crystal, space group, case, method, density [g/cm³], cohesive energy [eV/atom], states at Fermi level [per eV per atom]
PdAgH2, "R-3m, rhombohedral", non-spin-polarized, r²SCAN, 8.87, 2.89, 0.131